Simulation summary

crystal	method	mobility with 10¹⁹ holes per cm³ at 300 K by AMSET [cm²/(V s)]
chalcopyrite ZnGeP₂	AMSET without the carriers' screening of phonons (r2SCAN's bands fitted to HSE06's, with spin-orbit coupling)	123